Computed values

[r2SCAN+rVV10] Cl-terminated Si(100)-(2×1) (one Cl per dimer atom), etch step (*O)(*Si)(*SiCl)SiCl + Cl2(g) → (*Si)(*SiCl)SiCl2 + *OCl (Cl2 breaking the Si-O back bond; O inserted in one of its back bonds), 1.18 nm² surface cell: change in supercell dipole along the outward surface normal, from the pre-reaction surface to the post-reaction surface free of gaseous products = 0.01 e Å